DFT results

Calculations on Cr5(PO4)4 (P-1, triclinic) with HSE06 yield an electronic contribution to the dielectric constant of 3.11, a RI of 1.76, a birefringence of 0.048, a below-gap reflectance of 0.076 and an optical polarizability of 29.5 Å³ per formula unit.
Calculations on the nickel titanium oxide Ni15Ti4O24 (P-3m1, trigonal) with r²SCAN+U and HSE06 yield an electronic contribution to the dielectric constant of 4.88, an ε_ion of 5.28, a RI of 2.21, a birefringence of 0.005, a below-gap reflectance of 0.142 and an optical polarizability of 58.4 Å³ per formula unit.
Calculations on the bismuth molybdenum oxide Bi2MoO6 (Pbca, orthorhombic) with HSE06 yield an electronic contribution to the dielectric constant of 7.14, a RI of 2.67, a birefringence of 0.165, a below-gap reflectance of 0.207 and an optical polarizability of 19.2 Å³ per formula unit.
Calculations on BaTiN2 (P4/nmm) with HSE06 yield an electronic contribution to the dielectric constant of 6.72, a RI of 2.59, a birefringence of 0.144, a below-gap reflectance of 0.196 and an optical polarizability of 10.0 Å³ per formula unit.
With r²SCAN and r²SCAN+rVV10, we obtain for the silver indium telluride AgIn5Te8 (P-42m, tetragonal) an electronic contribution to the dielectric constant of 9.36, an ε_ion of 3.14, a RI of 3.06, a birefringence of 0.008, a below-gap reflectance of 0.257 and an optical polarizability of 85.9 Å³ per formula unit.
With r²SCAN+U and HSE06, we obtain for the lanthanum manganese oxide La2Mn2O7 (Fd-3m, cubic) an electronic contribution to the dielectric constant of 6.73, an ε_ion of 17.0, a RI of 2.59, a birefringence of 0.000, a below-gap reflectance of 0.197 and an optical polarizability of 21.3 Å³ per formula unit.
With r2SCAN, we obtain for ZnGaAlSe4 (I-4) an electronic contribution to the dielectric constant of 6.19, an ε_ion of 2.95, a RI of 2.49, a birefringence of 0.009, a below-gap reflectance of 0.182 and an optical polarizability of 25.5 Å³ per formula unit.
Calculations on NbRhSn (F-43m) with HSE06 yield an electronic contribution to the dielectric constant of 19.7, a RI of 4.44, a birefringence of 0.000, a below-gap reflectance of 0.400 and an optical polarizability of 12.1 Å³ per formula unit.